Calculated properties

According to r²SCAN, EuBe3O4 [P-62c] has an other spins edge below the valence band top of 3.93 eV and an other spins edge above the conduction band bottom of 0.17 eV.
At the r2SCAN+rVV10 shifted to the HSE06 gap level, NiCs2As2 [Cmcm, no. 63] shows a refractive index at 589 nm (along a) of 3.17, a refractive index at 589 nm (along b) of 3.37 and a refractive index at 589 nm (along c) of 4.44.
According to r²SCAN, ScCmO4 [P4/mmm] has a permittivity at 633 nm (ε1) of 1.8 and a permittivity at 633 nm (ε2) of 5.5.
At the r²SCAN level, carlfriesite (CaTe3O8) shows a bulk over shear modulus of 1.43, a longitudinal sound speed of 4.73 km/s, a transverse sound speed of 2.85 km/s, a mean sound speed of 3.15 km/s, a Debye temperature of 394 K and a minimum lattice thermal conductivity of 1.0 W/(m K).
According to r2SCAN+rVV10, NH4LiPO3F [P2_1/c, no. 14] has an electron mass (at 25° from the normal to the bc plane) of 0.52 m_e, an electron mass (along b) of 0.53 m_e and an electron mass (at 4° from [10−1]) of 0.54 m_e.
According to r2SCAN+rVV10, Sr2CuAs2 [C2/m] has an elastic constant (C46) of -0.7 GPa.
At the r²SCAN level, MnMoV2 [Fm-3m, no. 225] shows a permittivity at 633 nm (ε1) of 6.8 and a permittivity at 633 nm (ε2) of 26.
According to r²SCAN, SnYCa2N [P4/mmm, no. 123] has a mean Bader basin volume (Ca) of 13.9 Å³, a mean Bader basin volume (Y) of 17.3 Å³, a mean Bader basin volume (Sn) of 49.6 Å³ and a mean Bader basin volume (N) of 18.2 Å³.
According to r2SCAN+U, Ni2TlRb2F7 [I4/mmm, no. 139] has a volume of 15.3 Å³/atom.
According to r2SCAN + SOC, Pb2CsF5 [I4/mmm, no. 139] has a valence spin splitting of 0.00 meV, a valence spin splitting coefficient α of 0.00 eV Å, a conduction spin splitting of 0.00 meV and a conduction spin splitting coefficient α of 0.00 eV Å.
At the r²SCAN level, PuCe4S10 [I4/m, no. 87] shows a mean Bader charge (Ce) of 1.99 e, a mean Bader charge (Pu) of 2.01 e and a mean Bader charge (S) of -1.00 e.
According to r²SCAN, Zn10Ag2Y [Fmmm, no. 69] has a permittivity at 633 nm (ε1) of -8.7 and a permittivity at 633 nm (ε2) of 18.
According to r²SCAN, CuNiAs [P4/nmm, no. 129] has a shear modulus of 32.4 GPa, a Young's modulus of 90.1 GPa, a Poisson ratio of 0.39, a density of 8.23 g/cm³, a hydrostatic bulk modulus of 134 GPa and a universal anisotropy index of 0.91.
At the r²SCAN level, Sn2CoSc2 [I4_1/amd, no. 141] shows a states at the Fermi level per eV per atom of its element (Sc 3d) of 0.48, a states at the Fermi level per eV per atom of its element (Co 3d) of 0.22, a states at the Fermi level per eV per atom of its element (Sn 5s) of 0.008 and a states at the Fermi level per eV per atom of its element (Sn 5p) of 0.11.
According to r2SCAN+rVV10, Tl3PuSb2S6 [P-1] has an electron effective mass of 0.44 m_e.
At the r²SCAN level, Au6PdHf2 [C2/m, no. 12] shows a nearest neighbours (Au–Au) of 2.80 Å, a nearest neighbours (Hf–Pd) of 2.81 Å, a nearest neighbours (Hf–Au) of 2.84 Å and a nearest neighbours (Pd–Au) of 2.84 Å.